Simulation summary

crystal; system; theory; remark; result
amorphous In-Zn oxide (In:Zn = 1:2); Zn atom (bonded to 4 O at 1.96 to 2.04 Å), defect-free, quenched sample 6; r²SCAN; "such values missed their lab check; a learned potential made the glass"; "electric quadrupole interaction constant C_Q(⁶⁷Zn) -6.5 MHz; quadrupolar asymmetry 0.26"
amorphous Ga-Zn-O with Ga:Zn = 1:2; "Zn atom (bonded to 4 O; 2.10 Å from the defect) at an O vacancy with one H 3.9 Å away (charge -1; as H on metal; the missing O was bonded to 4 Zn; the metals nearest to the vacant site are Zn at 1.6 Å, Zn at 1.8 Å, Zn at 1.9 Å, Zn at 2.1 Å and Zn at 2.9 Å)"; HSE06 on r2SCAN geometries; "such values missed their lab check; a learned potential made the glass; it may ionize in a larger cell; metals trap two of the electrons, and in HSE06 such forms are almost never as stable as charge +1"; electric quadrupole interaction constant C_Q(⁶⁷Zn) -20.5 MHz
amorphous In-Zn-O with In:Zn = 1:5; "Zn atom (bonded to 4 O; 2.35 Å from the defect) at an O vacancy holding two H (charge +2; as one H on metal and a hydroxyl; the missing O was bonded to 4 Zn; nearest metals Zn at 1.9 Å, Zn at 2.0 Å, Zn at 2.2 Å, Zn at 2.4 Å and Zn at 2.7 Å)"; LAK on r2SCAN geometries; "such values missed their lab check; a learned potential made the glass; the sign means little, as η is near 1"; electric quadrupole interaction constant C_Q(⁶⁷Zn) 29.0 MHz
amorphous Ga-Zn-O with Ga:Zn = 1:1; "Zn atom (bonded to 3 O; to 4 O without the defect; 2.38 Å from the defect) at an O vacancy (charge +2; the missing O was bonded to 1 Ga and 2 Zn; nearest metals Ga at 2.3 Å, Zn at 2.4 Å, Zn at 2.9 Å, Ga at 2.9 Å and Ga at 3.1 Å)"; LAK on r2SCAN geometries; "such values missed their lab check; a learned potential made the glass"; electric quadrupole interaction constant C_Q(⁶⁷Zn) 56.4 MHz